* shorted FeCAP made of (001)-oriented Pca21 ZrO2 and Ag(111) electrodes, 8 cation layers, mismatch taken up by straining the fcc Ag, abrupt interfaces, no domain walls, P = 0 taken at cubic fluorite: LDA on r²SCAN+rVV10 geometries (remark: the same calculation in r2SCAN+rVV10 missed its lab check; the electrode is strained by up to 5.3%; includes any change in the interface's bonding) electron barrier change ΔΦ_n upon polarization switching (away from the electrode minus toward it) 0.17 eV
* bulk NiCl2 in R-3m, etch reaction NiCl2(s) + PEt3(g) → NiCl2(PEt3)(g): r²SCAN+rVV10 (remark: a structure isn't fully relaxed; another spin state is close in energy) overall reaction energy, normalized per atom removed 0.77 eV
* gas-phase dissociative ionization e⁻ + TiCpCl3 → TiCl3⁺ + Cp + 2 e⁻: PBE0-D3(BJ)//ωB97X-D3(BJ) (remark: not checked against measurements) 0 K thermochemical limit for the reaction 12.06 eV
* 2H-AlN, Ge_Al center, total magnetic moment 0 μB for q = +1 and 1 μB for q = 0: r²SCAN (remark: one charge is never the lowest (negative U); such energies were too low in their lab check) vertical defect-to-conduction-band transition energy, initial charge 0 1.85 eV, photon energy of vertical emission on hole capture at charge 0, if radiative 3.05 eV
* the (11-21)[1-100] symmetric tilt grain boundary in hcp Ru: r²SCAN (remark: this method missed its lab check) GB energy 0.995 J/m², area-normalized excess volume 0.05 Å
* antipolar orthorhombic (Pbca) Hf0.5Zr0.5O2 doped with 6.25 cat.% Si, +3% biaxial strain relative to the polar phase's (001) plane, lowest-energy orientation for this phase, one Hf15Zr15Si2O64 SQS cell: r²SCAN+rVV10 effective coordination number of O 3.0, average bond length l_av of O 2.093 Å
* a-HfO2/a-In3GaZn2O8 stack, O atom (bonded to 3 Hf at 2.14 to 2.24 Å and 1 In at 2.29 Å; 0.5 Å into the amorphous HfO2 from the interface) in a stack: HSE06 ΔSCF (remark: atoms' shifts narrowly missed their lab check; one small model of the interface; includes this model's interface dipole) O 1s core-electron binding energy shift (ΔCEBE), with the a-In3GaZn2O8 interior average set to zero 0.41 eV
* isolated slab with 5 metal-atom layers built from bulk P21/c ZrO2 in the (-111) orientation, 4 H2O adsorbed on each surface per 44 Å² cell: r²SCAN+rVV10 (remark: not checked against measurements) percent change in the distance between cation planes 1 and 2 with respect to the bulk (counting inward from each surface and averaging the two) 0.0 %, percent change in the distance between cation planes 2 and 3 with respect to the bulk (counting inward from each surface and averaging the two) 0.3 %